Simulation summary

| crystal | space group | case | theory | remark | Q (V_Mo mechanism, equilibrium, Mo-rich, from the most stable site) [eV] | Q (V_Mo mechanism, equilibrium, C-rich, from the most stable site) [eV] |
|---|---|---|---|---|---|---|
| hexagonal MoC | P6̄m2, hexagonal | Re impurity, rich limits set by the pure elements or spontaneous vacancies, ignoring other compounds | RPBE on r2SCAN geometries | the same calculation in r2SCAN missed its lab check; this route is in doubt | 8.68 | 8.31 |
| orthorhombic Mo₂C | Pbcn, orthorhombic | Au impurity, rich limits set by the pure elements or spontaneous vacancies, ignoring other compounds | optB86b-vdW on r2SCAN geometries | the same calculation in r2SCAN missed its lab check | 5.12 | 4.84 |